* K2HfGeO5 (P4/nmm): r²SCAN bulk modulus 82 GPa